Calculated properties

Calculations on the reaction Se-Se + HF → Se-F + H-Se of one molecule with one Se-Se bond in a-As2Se3 (typical homopolar bond of 2.37 Å, target Se with 1 Se and 1 As neighbours, departing Se with 1 Se and 1 As neighbours, making 90° with the bond) with rev-vdW-DF2 on r2SCAN+rVV10 geometries (remark: the same calculation in r2SCAN+rVV10 missed its lab check on reaction energies; a learned potential made the glass) yield an energy change on reaction, starting from the free gas and the gas-free glass (negative when favoured) of 1.22 eV.
Calculations on the point defect Va(C) in 3C-silicon carbide in F-43m, No. 216 (total magnetic moment 1 μB for q = +1 and 0 μB for q = 0) with DD-r2SCAN yield a trap level Et − Ev (0/+1) of 2.06 eV and a trap depth Ec − Et (0/+1) of 0.54 eV.
Calculations on an O atom (bonded to 3 Ga; 2.37 Å from the defect) at an O vacancy holding two H (charge 0; as two H on metals; the missing O was bonded to 2 Ga and 1 Zn; nearest metals Ga at 1.8 Å, Ga at 2.4 Å, Zn at 2.6 Å, Ga at 3.0 Å and Ga at 3.6 Å) in amorphous InGaZnO_x (In/Ga/Zn molar ratio 1/4/1) with HSE06 on r2SCAN geometries (remark: such values missed their lab check; a learned potential made the glass; includes a lasting rearrangement of the glass) yield a ¹⁷O quadrupolar coupling constant C_Q of 6.78 MHz.
Calculations on a Zn atom (bonded to 3 O at 1.80 to 2.03 Å) in amorphous GaZnO_x (Ga/Zn = 1/5) (quenched sample no. 3, free of defects) with r2SCAN with semicore states (remark: such values missed their lab check; a learned potential made the glass; the sign means little, as η is near 1) yield a nuclear quadrupole coupling constant C_Q of ⁶⁷Zn of 48.7 MHz.
Calculations on CH3CCH adsorbed on the Rh(100) surface with rev-vdW-DF2 (remark: this method missed its lab check) yield an adsorption energy E_ads (negative = bound) of -3.30 eV and a reaction energy of formation from gaseous CH4 and gaseous H2 of 1.54 eV.
With HSE06, we obtain for the (B(Ga)–Ca(Ga)) defect complex in wurtzite gallium nitride (total magnetic moment 2 μB for q = +1 and 1 μB for q = 0) (remark: the same atoms are lower as another defect; from an extrapolated curve; such values missed their lab check) an energy released on relaxing charge state +1 from the equilibrium geometry of charge state 0 to its own of 0.51 eV and an electron–phonon coupling strength (Huang–Rhys factor) in charge state +1, from the geometry of charge state 0 of 14.
Calculations on COOH(ads) on CO-precovered Mo(110) with a CO areal density of 10.7 × 10^14 cm⁻² (cell cross-section 1.12 nm^2) with rev-vdW-DF2 (remark: this method missed its lab check on clean surfaces) yield a formation energy referenced to gas-phase H2O, CH4 and H2 of 1.45 eV and a shift in adsorption energy vs. the clean surface (positive if weaker) of 0.89 eV.
Calculations on the reaction Cu(hfac)(vtms)(g) + 2 Al(C2H5)3(g) → CuAl(s) + Al(C2H5)2(hfac)(g) + vtms(g) + 2 C2H4(g) + 2 C2H6(g) (hfac: hexafluoroacetylacetonate, vtms: vinyltrimethylsilane, SiC5H12) with CCSD(T) with measured sublimation enthalpies and rev-vdW-DF2's formation energy of the solid yield a ΔH_rxn(298 K) of -1.97 eV.